{"compound": "wurtzite AlN", "space_group": "P63mc", "system": "Sc on Al's site next to a vacancy of N, charge 0, spin 1/2, about Cs symmetry, nucleus: Al with 3 N at 1.89 to 1.92 Å, 2.99 Å from the atom with the most spin, mean of 2 alike", "method": "r2SCAN on HSE06 geometries", "site spin magnetisation (Voronoi-cell integration) [electrons]": 0.163}
{"compound": "SiH2Cl2 on an initially clean, non-crystalline Al2O3 surface", "system": "undissociated, 0.90 molecules/nm²", "method": "HSE06-D3//r2SCAN+rVV10", "remark": "not checked against measurements; one small patch, and a learned potential made the glass; at best metastable, as a reacted form is lower in r2SCAN+rVV10", "E_slab+ads − E_slab − E_ads,free [eV]": -0.73}
{"compound": "GaAs", "space_group": "F-43m", "system": "Cu on Ga's site at the Ga core of the perfect 60° dislocation, Burgers vector 1/2⟨110⟩, line along ⟨110⟩, glide plane (111), core structure: glide set, with a 5/7 ring and a single period, one defect per 16.0 Å of line", "method": "HSE06 on r2SCAN geometries", "remark": "the same calculation in r2SCAN missed its lab check in Si", "dislocation binding energy for a Fermi level 0.17 eV above the valence band maximum, positive if attractive [eV]": 1.53, "dislocation binding energy for a Fermi level 1.08 eV above the valence band maximum, positive if attractive [eV]": 0.75}
{"compound": "cobalt monoaluminide (CoAl)", "space_group": "Pm-3m", "system": "randomly placed Al vacancies, 6.1 per 100 lattice sites, i.e. 12% of the Al sublattice, ferromagnetic initialization", "method": "PBEsol", "remark": "not fully relaxed", "density of states at the Fermi level [states/(eV atom)]": 0.46}
{"compound": "3R-MoS2", "space_group": "R3m", "system": "interstitial Ag", "method": "r2SCAN+rVV10", "Bader charge on Ag for defect charge state q = +1 [e]": 0.57}
{"compound": "CH3N(CH3)CHCH/CoSi2(110) with mixed Co/Si termination", "method": "r2SCAN+rVV10//rev-vdW-DF2", "remark": "the same calculation in rev-vdW-DF2 missed its lab check", "ΔE_form with CH4, NH3 and H2 gases as the energy reference [eV]": 3.45}
{"compound": "interstitial hydrogen close to the interface of Al2O3 with the (0001) face of 4H-SiC", "system": "0.4 Å into the amorphous Al2O3 from interface 2, the C face, (000-1), of 4H-SiC against Al2O3, bonded to 1 C at charge +1, bonded to 1 C at charge -1", "method": "HSE06", "remark": "one site in one model; one charge is only metastable; includes a wider rearrangement of the stack; the H stays a proton, with its electrons on the stack's own atoms; this method missed its lab check", "thermodynamic charge-state transition energy (0/-1) measured from the valence band top of 4H-SiC [eV]": -1.43, "ε(0/-1) relative to the conduction band minimum of 4H-SiC, measured downward [eV]": 4.56, "E(0/-1) − E_V, with E_V of amorphous Al2O3 [eV]": 0.98, "E_c − E(0/-1), amorphous Al2O3 [eV]": 4.46}
{"compound": "3C-carborundum", "space_group": "F-43m", "system": "point defect Zr_C, neutral charge state, relaxed off-site Zr, interstitial-vacancy-like configuration", "method": "r2SCAN + T-matrix", "remark": "not checked against measurements", "frequency of the lowest phonon-scattering resonance, sharp or broad, determined from scattering phase shifts [THz]": 2.9}
{"compound": "diffusion of the pair of substitutional S and a vacancy on Ni sites along the coincidence interface of NiAl(110) with Ta-terminated WC-type TaN(0001)", "system": "commensurate 13:20 interface supercell, rotated 16.1°, TaN strained 1.5%/-0.6%", "method": "PBEsol", "remark": "the same calculation in r2SCAN missed its lab check; an idealized interface", "point-defect segregation energy from bulk NiAl (negative if exothermic) [eV]": -2.42}
{"compound": "gold dialuminide (AuAl2)", "space_group": "Fm-3m", "system": "point defect Ge_Al, Δμ_i ≤ 0 and vacancy E_f ≥ 0 as the only bounds on the rich limits, no limits from other compounds", "method": "r²SCAN", "remark": "not checked against measurements", "solution energy of Ge under Au-rich conditions, relative to bulk Ge [eV]": 0.28, "solution energy of Ge under Al-rich conditions, relative to bulk Ge [eV]": 1.01}
{"compound": "P substituting for Co at the coincidence interface of Si-terminated CoSi2(111) with N-terminated wurtzite AlN(000-1)", "system": "substituting for Co 1.5 Å from the interface plane, one solute atom per 1.10 nm², matched at 9:13 surface cells, rotated by 13.9°, AlN strained by 0.7% and 0.7%", "method": "r²SCAN", "remark": "not checked against measurements; an idealized interface, with no sites tried inside the AlN", "impurity segregation energy with respect to a substitutional lattice site in bulk CoSi2 (negative if bound) [eV]": -0.34}
{"compound": "H interstitial in amorphous In-W-O (In:W = 5:1)", "system": "sample mean, E_F at the conduction-band edge, referenced to ½H2", "method": "HISS", "remark": "a learned potential made the glass; not checked against measurements; single trapped electrons weren't searched, and may be lower in hybrids", "formation energy at the most stable site in charge state +1 [eV]": -0.67, "formation energy at the energetically preferred site for net charge -1, taking only the hydride form for the -1 state [eV]": 0.05}
{"compound": "γ-InSe (R3m) with 6.25 at.% of the Se sublattice occupied by As (1.1×10^21 cm^-3)", "system": "bulk layered crystal, periodic neutral dopants, site beside 3 In (lower half of its layer, along z), undoped r2SCAN+rVV10 lattice, site symmetry 3m, no SOC", "method": "TASK on r2SCAN+rVV10 geometries", "remark": "the same calculation in HSE06 missed its lab check; another form is close in energy, and other methods may prefer it", "calculated energy gap change due to doping, between the band edges of host character [eV]": -0.184}
{"compound": "diffusion of carbon in bulk iridium", "method": "PBEsol", "remark": "the same calculation in r2SCAN missed its lab check", "overall diffusion activation energy (migration plus any defect formation) [eV]": 1.73}
{"compound": "a-In-Ga-O (cation ratio In:Ga = 1:2)", "system": "O atom (bonded to 2 In and 1 Ga; 2.43 Å from the defect) at an O vacancy holding one H (charge -1; as H on metal; the missing O was bonded to 2 In and 1 Ga; nearest metals In at 1.9 Å, In at 1.9 Å, Ga at 1.9 Å, In at 3.3 Å and Ga at 3.5 Å)", "method": "r²SCAN", "remark": "not checked against measurements; a learned potential made the glass; metals trap two of the electrons, and in HSE06 such forms are almost never as stable as charge +1; without the cell's charged background, about 0.2 eV higher per unit of positive charge; with the core hole its sign may differ", "initial-state ΔBE(O 1s) vs. the O mean in the defect-free film [eV]": -0.12, "initial-state contribution to the O 1s binding energy shift, referenced to the same atom with no defect present [eV]": 0.02}
{"compound": "N on O's site near the interface of amorphous Al2O3 on amorphous InGa3Zn2O8", "system": "1.2 Å into the amorphous Al2O3 from interface 1, at a site bonded to 2 Al + 1 Ga, Fermi level at the VBM of amorphous InGa3Zn2O8, against N2 molecules and O2 molecules", "method": "HISS", "remark": "one site in one model; not converged with the cell's size; not checked against measurements", "ΔH_f (q = +2) [eV]": 0.75, "ΔH_f (q = +1) [eV]": 2.80}
{"compound": "reaction Rh(C2H4)2(acac)* → Rh(C2H4)(acac)* + C2H4* on Rh(111) precovered with 10.2 H per nm²", "system": "1.57 nm² cell, acac: acetylacetonate", "method": "r2SCAN+rVV10//rev-vdW-DF2", "remark": "the same calculation in rev-vdW-DF2 missed its lab check on clean surfaces' barriers; DFT didn't follow the whole path; the slab's lower magnetic state isn't used; the clean surface's value is doubtful; it binds differently on the clean surface", "transition-state destabilization relative to the clean surface, both energies referenced to the gas (positive = less stable) [eV]": 0.56}
{"compound": "α-PbO2-type TiO2 with 2 Zn for Ti and 4 Ta for Ti in 12 formula units", "system": "lowest arrangement found, stress-free", "method": "HSE06 on r2SCAN+rVV10 geometries", "remark": "the same calculation in r2SCAN+rVV10 missed its lab check; these methods wrongly put other TiO2 phases below rutile; the α-PbO2-type cell's phonons weren't tested", "relative phase energy E − E(rutile) [meV per formula unit]": -6.5}
{"compound": "clean Ta(110)", "system": "reaction OMe* + H* → MeOH (ligand's removal by adsorbed hydrogen; following MeOH → OMe* + H*), lateral cell area of 1.23 nm²", "method": "transition-state theory on r2SCAN+rVV10", "remark": "not checked against measurements; the products lie above the transition state", "log10[k(100 °C)/s⁻¹]": -23.2, "log10[k(200 °C)/s⁻¹]": -15.4, "log10[k(300 °C)/s⁻¹]": -10.4, "log10[k(400 °C)/s⁻¹]": -6.8}
{"compound": "amorphous In2O3", "system": "In atom (bonded to 6 O; 2.86 Å from the defect) at an O vacancy holding two H (charge +2; as one H on metal and a hydroxyl; the missing O was bonded to 3 In; nearest metals In at 2.2 Å, In at 2.3 Å, In at 2.4 Å, In at 3.2 Å and In at 3.2 Å)", "method": "r²SCAN", "remark": "such values missed their lab check, which had only other elements; a learned potential made the glass", "QCC C_Q for In-115 [MHz]": 196, "asymmetry parameter η of the electric field gradient tensor": 0.85}
{"compound": "a-In-Ga-O (cation ratio In:Ga = 2:1)", "system": "O atom (bonded to 3 In at 2.07 to 2.24 Å), defect-free, melt-quenched sample 8", "method": "r²SCAN", "remark": "such values missed their lab check; a learned potential made the glass", "¹⁷O quadrupole coupling C_Q (eQV_zz/h) [MHz]": -3.94, "asymmetry parameter η of the electric field gradient tensor": 0.41}
{"compound": "a-InGaZnO (In:Ga:Zn = 3:2:1)", "system": "O atom (bonded to 1 In, 1 Ga and 2 Zn; 2.83 Å from the defect) at interstitial H (charge -1; as H on metal; nearest metals Zn at 1.7 Å, Zn at 1.8 Å, Ga at 3.1 Å, Zn at 3.1 Å and Ga at 3.2 Å)", "method": "LAK on r2SCAN geometries", "remark": "such values missed their lab check; a learned potential made the glass; usually not the lowest form at this charge", "¹⁷O quadrupole coupling C_Q (eQV_zz/h) [MHz]": -4.19}
{"compound": "β-Si3N4(0001) with 6.0 NH2 and 6.0 NH per nm²", "system": "etch step (*N)SiF3 + Cl2(g) → *NCl + SiClF3(g) (Cl2 breaking the last Si-N back bond; once the site has reacted with 2 HF; the site also has a dative bond), 1.50 nm² cell", "method": "r2SCAN+rVV10", "remark": "this method missed its lab check on barriers; a higher saddle may lie on the way; a lower path may exist; other bonds change too; the by-product is still bonded; the reference surface relaxed to a lower form", "reverse activation energy relative to the adsorbed products [eV]": 1.44}
{"compound": "bare β-Ga2O3(010)", "system": "C atom (in C2H5; bonded to 3 H and C) of reacted ZnEt2 (split into C2H5Zn (on Ga and O) and C2H5 (on Ga)), coverage 0.73 per nm²", "method": "HSE06 ΔSCF on r2SCAN+rVV10 geometries", "remark": "its lab check passed, but had no case like this; the surface is metastable, as it has a lower form; other products may be lower", "binding energy E_b of the carbon 1s level with respect to the vacuum level of the surface without adsorbates (calibrated to one measured line) [eV]": 290.61}